DFT results

1. antimony-doped 4H-SiC (P6_3mc) containing 3.0×10²¹ cm⁻³ of substitutional Sb_Si (6.25% of that sublattice), periodic array of neutral dopants, site beside 4 C (quasi-cubic), at the undoped r2SCAN lattice, site symmetry 3m, no spin-orbit coupling: HSE06 on r2SCAN geometries (remark: this method missed its lab check; another form is close in energy, and other methods may prefer it) m*_opt ∥ c (undoped host, rigid bands, same n) 1.37 m0, m*_opt ⊥ c (undoped host, rigid bands, same n) 0.377 m0
2. ZnO:Y (P63mc, [Y] = 2.6×10²¹ cm⁻³, 6.25% of Zn sites), periodic array of neutral dopants, at the undoped r2SCAN lattice, no spin-orbit coupling: TASK on r2SCAN geometries (remark: the same calculation in HSE06 missed its lab check) m*_opt ∥ c (undoped host, rigid bands, same n) 0.545 m0, m*_opt ⊥ c (undoped host, rigid bands, same n) 0.567 m0
3. Al-doped InGaZnO4 (R3m, 11.1% of Zn sites substituted, 1.4×10²¹ cm⁻³), crystal with Ga and Zn in separate layers, periodic array of neutral dopants, at the undoped r2SCAN lattice, no spin-orbit coupling: r2SCAN meta-GGA (remark: the same calculation in HSE06 missed its lab check) m*_opt ∥ c (undoped host, rigid bands, same n) 0.519 m0, m*_opt ⊥ c (undoped host, rigid bands, same n) 0.444 m0
4. ZnO:Al (P63mc, [Al] = 2.6×10²¹ cm⁻³, 6.25% of Zn sites), periodic array of neutral dopants, at the undoped r2SCAN lattice, no spin-orbit coupling: LAK on r2SCAN geometries (remark: the same calculation in HSE06 missed its lab check) m*_opt ∥ c (undoped host, rigid bands, same n) 0.567 m0, m*_opt ⊥ c (undoped host, rigid bands, same n) 0.586 m0
5. 2H-MoSe2 (P63/mmc) substitutionally doped with phosphorus to 6.7×10²⁰ cm⁻³ (2.08% of the selenium sites), bulk layered crystal, periodic array of neutral dopants, at the undoped r2SCAN+rVV10 lattice, no spin-orbit coupling: TASK on r2SCAN+rVV10 geometries (remark: the same calculation in HSE06 missed its lab check) hole optical effective mass along c from the rigid bands of the pristine host at equal carrier density 1.22 m0, optical effective mass perpendicular to the c axis of the undoped host in the rigid-band approximation at the same hole concentration 0.854 m0
6. 2H-MoS2 (P63/mmc) substitutionally doped with niobium to 7.7×10²⁰ cm⁻³ (4.17% of the molybdenum sites), bulk layered crystal, periodic array of neutral dopants, at the undoped r2SCAN+rVV10 lattice, no spin-orbit coupling: LAK on r2SCAN+rVV10 geometries (remark: the same calculation in HSE06 missed its lab check) hole optical effective mass along c from the rigid bands of the pristine host at equal carrier density 1.05 m0, optical effective mass perpendicular to the c axis of the undoped host in the rigid-band approximation at the same hole concentration 0.781 m0
7. ZnO:Ga (P63mc, [Ga] = 2.6×10²¹ cm⁻³, 6.25% of Zn sites), periodic array of neutral dopants, at the undoped r2SCAN lattice, no spin-orbit coupling: r2SCAN meta-GGA (remark: the same calculation in HSE06 missed its lab check) m*_opt ∥ c (undoped host, rigid bands, same n) 0.570 m0, m*_opt ⊥ c (undoped host, rigid bands, same n) 0.592 m0
8. ZnO in the P63mc structure containing 5.9×10²⁰ indium impurities per cubic centimeter on 1.39% of the zinc lattice positions, periodic array of neutral dopants, at the undoped r2SCAN lattice, no spin-orbit coupling: LAK on r2SCAN geometries (remark: the same calculation in HSE06 missed its lab check) m*_opt ∥ c (undoped host, rigid bands, same n) 0.389 m0, m*_opt ⊥ c (undoped host, rigid bands, same n) 0.403 m0
9. 2H-MoTe2 (P63/mmc) with 12.5% of the Mo atoms replaced by Ta (1.6×10²¹ cm⁻³), bulk layered crystal, periodic array of neutral dopants, at the undoped r2SCAN+rVV10 lattice, no spin-orbit coupling: TASK on r2SCAN+rVV10 geometries (remark: the same calculation in HSE06 missed its lab check) hole optical effective mass along c from the rigid bands of the pristine host at equal carrier density 2.56 m0, optical effective mass perpendicular to the c axis of the undoped host in the rigid-band approximation at the same hole concentration 1.01 m0
10. ZnO:Hf (P63mc, [Hf] = 1.2×10²¹ cm⁻³, 2.78% of Zn sites), periodic array of neutral dopants, at the undoped r2SCAN lattice, no spin-orbit coupling: LAK on r2SCAN geometries (remark: the same calculation in HSE06 missed its lab check) m*_opt ∥ c (undoped host, rigid bands, same n) 0.549 m0, m*_opt ⊥ c (undoped host, rigid bands, same n) 0.567 m0
11. InGaZnO4:Al (R3m) at a doping concentration of 4.9×10²⁰ cm⁻³ (4% of Zn replaced), crystal with Ga and Zn in separate layers, periodic array of neutral dopants, at the undoped r2SCAN lattice, no spin-orbit coupling: LAK on r2SCAN geometries (remark: the same calculation in HSE06 missed its lab check) m*_opt ∥ c (undoped host, rigid bands, same n) 0.361 m0, m*_opt ⊥ c (undoped host, rigid bands, same n) 0.358 m0
12. 2H-MoSe2 (P63/mmc) with 12.5% of the Mo atoms replaced by Re (2.0×10²¹ cm⁻³), bulk layered crystal, periodic array of neutral dopants, at the undoped r2SCAN+rVV10 lattice, no spin-orbit coupling: TASK on r2SCAN+rVV10 geometries (remark: the same calculation in HSE06 missed its lab check) m*_opt ∥ c (undoped host, rigid bands, same n) 1.29 m0, m*_opt ⊥ c (undoped host, rigid bands, same n) 0.747 m0